compound & symmetry & method & energy of mixing from V2MoPd and W2MoPd in the P4/nmm structure [meV/atom] \\
\hline
tetragonal VWMoPd & I4mm & HSE & 12.14 \\